Within r2SCAN, the La-Pd-Pt compound LaPdPt4 [P-6m2] is found to have a 5d-projected local density of states at the Fermi level per eV per lanthanum atom of 0.19, a 4f-projected local density of states at the Fermi level per eV per lanthanum atom of 0.043, a 4d-projected local density of states at the Fermi level per eV per palladium atom of 0.43 and a 5d-projected local density of states at the Fermi level per eV per platinum atom of 0.63.
Within r2SCAN, ordered Y3SiTe0.5S1.5 [C2/m] is found to have a 4d-projected local density of states at the Fermi level per eV per yttrium atom of 0.45, a 3p-projected local density of states at the Fermi level per eV per silicon atom of 0.11, a 5s-projected local density of states at the Fermi level per eV per tellurium atom of 0.003, a 5p-projected local density of states at the Fermi level per eV per tellurium atom of 0.080 and a 3p-projected local density of states at the Fermi level per eV per sulfur atom of 0.048.
the Ca-Mg-Pd compound Ca12MgPd5 [Immm] was studied in r2SCAN, where its 3d-projected local density of states at the Fermi level per eV per calcium atom equals 0.54 and its 4d-projected local density of states at the Fermi level per eV per palladium atom equals 0.15.
Ca2RhCu3Ga4 [P-4m2] was studied in r2SCAN, where its 3d-projected local density of states at the Fermi level per eV per calcium atom equals 0.37, its 4d-projected local density of states at the Fermi level per eV per rhodium atom equals 0.51, its 3d-projected local density of states at the Fermi level per eV per copper atom equals 0.11, its 4s-projected local density of states at the Fermi level per eV per gallium atom equals 0.035 and its 4p-projected local density of states at the Fermi level per eV per gallium atom equals 0.46.
ZrCuAuAl [P63mc] was studied in r2SCAN, where its 4d-projected local density of states at the Fermi level per eV per zirconium atom equals 0.95, its 3d-projected local density of states at the Fermi level per eV per copper atom equals 0.15, its 5d-projected local density of states at the Fermi level per eV per gold atom equals 0.10 and its 3p-projected local density of states at the Fermi level per eV per aluminum atom equals 0.45.
Within r2SCAN, the La-Cu-Ga-Sn compound La2Cu3Ga4Sn [P-4m2] is found to have a 5p-projected local density of states at the Fermi level per eV per tin atom of 0.17.
Within r2SCAN, SrGa2Ge [Pnma] is found to have a 4d-projected local density of states at the Fermi level per eV per strontium atom of 0.24, a 4s-projected local density of states at the Fermi level per eV per gallium atom of 0.033, a 4p-projected local density of states at the Fermi level per eV per gallium atom of 0.20, a 4s-projected local density of states at the Fermi level per eV per germanium atom of 0.061 and a 4p-projected local density of states at the Fermi level per eV per germanium atom of 0.17.
Within r2SCAN, Ca2Pt5Si3 [Ibam] is found to have a 3d-projected local density of states at the Fermi level per eV per calcium atom of 0.43, a 5d-projected local density of states at the Fermi level per eV per platinum atom of 0.34 and a 3p-projected local density of states at the Fermi level per eV per silicon atom of 0.56.
the Sr-Ni-In compound SrNi2In [R3m] was studied in r2SCAN, where its 4d-projected local density of states at the Fermi level per eV per strontium atom equals 0.21, its 3d-projected local density of states at the Fermi level per eV per nickel atom equals 0.69, its 5s-projected local density of states at the Fermi level per eV per indium atom equals 0.035 and its 5p-projected local density of states at the Fermi level per eV per indium atom equals 0.49.
Mg3Ag2Ga9 [Immm] was studied in r2SCAN, where its 4d-projected local density of states at the Fermi level per eV per silver atom equals 0.071, its 4s-projected local density of states at the Fermi level per eV per gallium atom equals 0.10 and its 4p-projected local density of states at the Fermi level per eV per gallium atom equals 0.23.
Ta2Ge [I4/mcm] was studied in r2SCAN, where its 5d-projected local density of states at the Fermi level per eV per tantalum atom equals 0.77, its 4s-projected local density of states at the Fermi level per eV per germanium atom equals 0.007 and its 4p-projected local density of states at the Fermi level per eV per germanium atom equals 0.059.
the Pd-Cu-Ag-Au compound PdCu2AgAu [C2/m] was studied in r2SCAN, where its 4d-projected local density of states at the Fermi level per eV per palladium atom equals 0.29, its 3d-projected local density of states at the Fermi level per eV per copper atom equals 0.099, its 4d-projected local density of states at the Fermi level per eV per silver atom equals 0.049 and its 5d-projected local density of states at the Fermi level per eV per gold atom equals 0.079.
Within r2SCAN, ordered Hf0.5Ti0.5Mn [P4/mmm] is found to have a 5d-projected local density of states at the Fermi level per eV per hafnium atom of 0.79, a 3d-projected local density of states at the Fermi level per eV per titanium atom of 1.23 and a 3d-projected local density of states at the Fermi level per eV per manganese atom of 1.11.
Within r2SCAN, the Sc-Ni-Sn compound Sc3Ni8Sn [R3m] is found to have a 3d-projected local density of states at the Fermi level per eV per scandium atom of 0.56, a 3d-projected local density of states at the Fermi level per eV per nickel atom of 0.73, a 5s-projected local density of states at the Fermi level per eV per tin atom of 0.061 and a 5p-projected local density of states at the Fermi level per eV per tin atom of 0.64.
the lanthanum zinc germanide La3ZnGe2 [Pnma] was studied in r2SCAN, where its 5d-projected local density of states at the Fermi level per eV per lanthanum atom equals 0.66, its 4f-projected local density of states at the Fermi level per eV per lanthanum atom equals 0.057, its 3d-projected local density of states at the Fermi level per eV per zinc atom equals 0.009, its 4s-projected local density of states at the Fermi level per eV per germanium atom equals 0.012 and its 4p-projected local density of states at the Fermi level per eV per germanium atom equals 0.15.
Y2Sc4Si3O2 [I4/mmm] was studied in r2SCAN, where its 4d-projected local density of states at the Fermi level per eV per yttrium atom equals 0.77, its 3d-projected local density of states at the Fermi level per eV per scandium atom equals 0.68, its 3p-projected local density of states at the Fermi level per eV per silicon atom equals 0.16 and its 2p-projected local density of states at the Fermi level per eV per oxygen atom equals 0.034.
Within r²SCAN+rVV10, the bismuth selenide Bi8Se9 [R-3m] is found to have a 6s-projected local density of states at the Fermi level per eV per bismuth atom of 0.001, a 6p-projected local density of states at the Fermi level per eV per bismuth atom of 0.075 and a 4p-projected local density of states at the Fermi level per eV per selenium atom of 0.007.
Within r2SCAN, the Ba-Ga compound Ba6Ga5 [Immm] is found to have a 5d-projected local density of states at the Fermi level per eV per barium atom of 0.32, a 4s-projected local density of states at the Fermi level per eV per gallium atom of 0.016 and a 4p-projected local density of states at the Fermi level per eV per gallium atom of 0.39.
Within r2SCAN, the barium platinum gold phosphide Ba6PtAu2P [R3] is found to have a 5d-projected local density of states at the Fermi level per eV per barium atom of 0.95, a 5d-projected local density of states at the Fermi level per eV per platinum atom of 0.071, a 5d-projected local density of states at the Fermi level per eV per gold atom of 0.025 and a 3p-projected local density of states at the Fermi level per eV per phosphorus atom of 0.49.
Within r2SCAN, MgPd3B [P4/mbm] is found to have a 4d-projected local density of states at the Fermi level per eV per palladium atom of 0.24 and a 2p-projected local density of states at the Fermi level per eV per boron atom of 0.45.
EuPaP2 [R-3m] was studied in r2SCAN, where its 5d-projected local density of states at the Fermi level per eV per europium atom equals 0.49, its 4f-projected local density of states at the Fermi level per eV per europium atom equals 0.55, its 6d-projected local density of states at the Fermi level per eV per protactinium atom equals 0.48, its 5f-projected local density of states at the Fermi level per eV per protactinium atom equals 1.77 and its 3p-projected local density of states at the Fermi level per eV per phosphorus atom equals 0.052.
Within r²SCAN+rVV10, the barium strontium tin antimonide BaSrSn2Sb [Imm2] is found to have a 5d-projected local density of states at the Fermi level per eV per barium atom of 0.31, a 4d-projected local density of states at the Fermi level per eV per strontium atom of 0.41, a 5s-projected local density of states at the Fermi level per eV per tin atom of 0.046, a 5p-projected local density of states at the Fermi level per eV per tin atom of 0.31, a 5s-projected local density of states at the Fermi level per eV per antimony atom of 0.006 and a 5p-projected local density of states at the Fermi level per eV per antimony atom of 0.27.
Within r2SCAN, CaPdAg [Imma] is found to have a 3d-projected local density of states at the Fermi level per eV per calcium atom of 0.25, a 4d-projected local density of states at the Fermi level per eV per palladium atom of 0.13 and a 4d-projected local density of states at the Fermi level per eV per silver atom of 0.039.
the Ti-Ta-Nb compound TiTaNb14 [Cmmm] was studied in r2SCAN, where its 3d-projected local density of states at the Fermi level per eV per titanium atom equals 1.83, its 5d-projected local density of states at the Fermi level per eV per tantalum atom equals 1.08 and its 4d-projected local density of states at the Fermi level per eV per niobium atom equals 1.17.
Within r2SCAN, the Pt-In-Bi compound Pt3In2Bi [Cmcm] is found to have a 5d-projected local density of states at the Fermi level per eV per platinum atom of 0.23, a 5s-projected local density of states at the Fermi level per eV per indium atom of 0.082, a 5p-projected local density of states at the Fermi level per eV per indium atom of 0.37, a 6s-projected local density of states at the Fermi level per eV per bismuth atom of 0.055 and a 6p-projected local density of states at the Fermi level per eV per bismuth atom of 0.46.
Within r²SCAN+rVV10, Ag2GeSbTe4 [P2/m] is found to have a 4d-projected local density of states at the Fermi level per eV per silver atom of 0.078, a 4s-projected local density of states at the Fermi level per eV per germanium atom of 0.18, a 4p-projected local density of states at the Fermi level per eV per germanium atom of 0.071, a 5s-projected local density of states at the Fermi level per eV per antimony atom of 0.12, a 5p-projected local density of states at the Fermi level per eV per antimony atom of 0.091 and a 5s-projected local density of states at the Fermi level per eV per tellurium atom of 0.009.
Mo2SbSe2 [P21/m] was studied in r2SCAN, where its 4d-projected local density of states at the Fermi level per eV per molybdenum atom equals 0.84, its 5s-projected local density of states at the Fermi level per eV per antimony atom equals 0.011, its 5p-projected local density of states at the Fermi level per eV per antimony atom equals 0.13 and its 4p-projected local density of states at the Fermi level per eV per selenium atom equals 0.094.
GdTiGe [I4/mmm] was studied in r2SCAN, where its 5d-projected local density of states at the Fermi level per eV per gadolinium atom equals 0.28, its 4f-projected local density of states at the Fermi level per eV per gadolinium atom equals 0.005, its 3d-projected local density of states at the Fermi level per eV per titanium atom equals 0.55, its 4s-projected local density of states at the Fermi level per eV per germanium atom equals 0.002 and its 4p-projected local density of states at the Fermi level per eV per germanium atom equals 0.058.
the Nb-Fe-Ir compound Nb2Fe3Ir [R-3m] was studied in r2SCAN, where its 4d-projected local density of states at the Fermi level per eV per niobium atom equals 1.26, its 3d-projected local density of states at the Fermi level per eV per iron atom equals 0.71 and its 5d-projected local density of states at the Fermi level per eV per iridium atom equals 0.61.
the Cu-Zn-Al compound Cu5Zn2Al2 [C2/m] was studied in r2SCAN, where its 3d-projected local density of states at the Fermi level per eV per copper atom equals 0.062, its 3d-projected local density of states at the Fermi level per eV per zinc atom equals 0.008 and its 3p-projected local density of states at the Fermi level per eV per aluminum atom equals 0.34.
Within r2SCAN, TiNi2Zn [Fm-3m] is found to have a 3d-projected local density of states at the Fermi level per eV per titanium atom of 0.91, a 3d-projected local density of states at the Fermi level per eV per nickel atom of 0.61 and a 3d-projected local density of states at the Fermi level per eV per zinc atom of 0.009.
Fe5Co [P-1] was studied in r2SCAN, where its 3d-projected local density of states at the Fermi level per eV per iron atom equals 0.50 and its 3d-projected local density of states at the Fermi level per eV per cobalt atom equals 0.26.